Calculated properties

With HSE06, we obtain for KLaHfTiO₆ in F-43m (under 12 GPa) a calculated min. direct gap of 4.043 eV.
With PBEsol, we obtain for hcp Cu in P6₃/mmc (under biaxial strain of +2.4% in the (11-20) plane) a density of states within about 0.2 eV of the Fermi energy of 0.327 states/eV per atom, an avg. Fermi velocity v_F of 9.659 10⁵ m/s and an average in-plane stress (σ_xx + σ_yy)/2 (tensile > 0) of 5.534 GPa.
With LDA, we obtain for NiAs-type SnCu (ε = +1% along [0001], all other strain components zero) a lowest optical phonon frequency at Γ (imaginary shown as negative) of 123.0 cm⁻¹.
With r2SCAN+rVV10, we obtain for CsCl-type TlI in Pm-3m a shear modulus (VRH average) of 10.32 GPa, a VRH Young's modulus of 26.93 GPa, an E − E(Cmcm) of 9.33 meV/atom, a Poisson's ratio (Hill) of 0.304 and a longitudinal acoustic velocity (polycrystalline average) of 2.220 km s⁻¹.
Calculations on CdHgZn2S4 in P3m1 (+1% biaxial strain in the (0001) plane) with PBE yield a cell volume per atom of 23.5 Å³/atom.
Calculations on a nanosheet of C (uniaxial ε = -1.5% along the shortest lattice translation) with LDA yield a strain energy per atom of 6.626 meV/atom and an in-plane uniaxial stress (+ tensile, − compressive) of -5.454 N/m.
With PBE+U, we obtain for Mg3CoGe2O8 in P21/c a max. atomic spin moment m_s of 2.720 μB.
With HSE03, we obtain for β-Zr₂N₂S a calculated min. direct gap of 2.414 eV.